DFT results

* trigonal VPtSbS$_6$ (space group P312): r2SCAN+rVV10 ΔH$_f$ -0.56 eV atom⁻¹
* monoclinic CaSnC$_2$O$_6$ (space group P2$_1$): DFT-r2SCAN volume per atom 12.6 Å^3/atom
* Ti3BeO (space group Cmcm): DFT-r2SCAN volumetric mass density 4.53 g/cm3, signed distance to the hull of all other phases (positive above) -2 meV atom⁻¹, atomisation energy per atom 5.43 eV atom⁻¹, D(E$_F$) 0.70 per eV per atom
* orthorhombic Rb$_2$AgO$_4$N (space group Pmm2): DFT-r2SCAN volumetric mass density 3.86 g/cm3, signed distance to the hull of all other phases (positive above) 74 meV atom⁻¹, atomisation energy per atom 3.45 eV atom⁻¹
* orthorhombic GaMoLa (space group Imma): DFT-r2SCAN ΔH$_f$ -0.22 eV atom⁻¹
* MgMn2MoO6 (space group R-3): r2SCAN+U theoretical bandgap energy 1.12 eV
* monoclinic Pd$_2$CoCa$_2$Si (space group C2/m), (20$\bar{1}$) surface plane, spin polarisation off: DFT-PBEsol workfunction 2.60 eV
* HfSnWSe6 (space group P-31m): r2SCAN+rVV10 ΔH$_f$ -0.69 eV atom⁻¹
* FeIn2AlO6 (space group P-6m2): r2SCAN+U rigidity modulus 85 GPa, tensile modulus 222 GPa
* tetragonal scandium oxybromide (space group P4/nmm), (001) surface plane: r2SCAN+D4 IP 7.54 eV
* CuSc2O3(TeO3) (space group Pbca): r2SCAN+rVV10 magnetization M 0.00 μB/atom
* LiLaCdTeO6 (space group R3): r2SCAN+rVV10 ΔH$_f$ -2.15 eV atom⁻¹
* rhombohedral V$_6$Ti$_2$LaSr$_7$O$_{24}$ (space group R$\bar{3}$m), u: 5.7, double counting: following, bands: r2scan, kelvin: 600: r2SCAN+DMFT at 600 K with U = 5.7 eV relative DMFT spectral weight of the magnetic ions at the poorer gap edge (taken as 0 for no gap or a gap set by a wide band) 0.00 %
* monoclinic CuAg$_3$TeS (space group P2$_1$/m): HSE06+D3 ΔH$_f$ -0.11 eV atom⁻¹
* triclinic MoBiCsSe$_5$ (space group P1): DFT-r2SCAN volumetric mass density 5.36 g/cm3, signed distance to the hull of all other phases (positive above) 47 meV atom⁻¹, atomisation energy per atom 3.36 eV atom⁻¹
* monoclinic Rh$_4$O$_3$ (space group P2/c): DFT-r2SCAN magnetization M 0.00 μB/atom
* Al2WO6 (space group P42/mnm): r2SCAN+U volumetric mass density 6.40 g/cm3, signed distance to the hull of all other phases (positive above) 4 meV atom⁻¹
* triclinic MoW$_2$TaTi$_{10}$N$_{14}$ (space group P1): DFT-r2SCAN magnetization M 0.00 μB/atom
* monoclinic Sn$_3$Co$_3$MgLi (space group C2/m): DFT-r2SCAN ΔH$_f$ -0.01 eV atom⁻¹
* hexagonal Ni$_2$Se$_3$ (space group P6$_3$/mmc): r2SCAN+rVV10 volumetric mass density 6.98 g/cm3, atomisation energy per atom 3.89 eV atom⁻¹, D(E$_F$) 0.63 per eV per atom
* HfSn2O6 (space group Pbcn): r2SCAN+rVV10 volume per atom 11.9 Å^3/atom
* monoclinic NiCuCaTe$_3$ (space group P2$_1$/m): DFT-r2SCAN volumetric mass density 6.01 g/cm3, signed distance to the hull of all other phases (positive above) 72 meV atom⁻¹, atomisation energy per atom 3.59 eV atom⁻¹, D(E$_F$) 0.36 per eV per atom
* monoclinic Mg$_3$Cu$_2$O$_5$ (space group C2/m), double counting: following, bands: pbesol, kelvin: 600: PBEsol+DMFT at 600 K relative DMFT spectral weight of the magnetic ions at the poorer gap edge (taken as 0 for no gap or a gap set by a wide band) 42 %
* orthorhombic PtRhMn$_2$ (space group Pmmm), (102) surface plane: DFT-r2SCAN surface energy 2.12 J m⁻²
* Ba2RuNbO6 (space group I41/amd): DFT-r2SCAN magnetization M 0.10 μB/atom
* rhombohedral GaInMgO$_4$ (space group R3m): AFQMC on cohesion (with the RPA's size correction) atomisation energy per atom calculated with AFQMC 4.87 eV atom⁻¹, correlation share of E$_{coh}$ 37 %
* rhombohedral Mn$_8$V$_7$Si (space group R3m): DFT-r2SCAN bulk modulus K 96 GPa
* layered perovskite MoSr$_2$O$_4$: DFT-r2SCAN bulk modulus K 145 GPa
* fluorite calcium fluoride: DFT-r2SCAN bulk modulus K 90 GPa [observed: bulk modulus = 86.4 GPa (fluorite, isotropic polycrystal average)]
* orthorhombic MnHoPS (space group Pnma): r2SCAN+rVV10 (remark: 4f moments left out) maximum local magnetic moment 4.02 μB, volume magnetization μ$_{0M}$ 0.00 T, magnetic energy difference ΔE = E$_{other}$ − E$_{FM}$ (lowest-energy other order) -236 meV per magnetic atom
* Mn2Fe3Ge3 (space group Cmcm): DFT-r2SCAN ΔH$_f$ -0.07 eV atom⁻¹
* Fr3NaPt2Sb4 (space group Amm2): r2SCAN+rVV10 theoretical minimum direct band gap 0.96 eV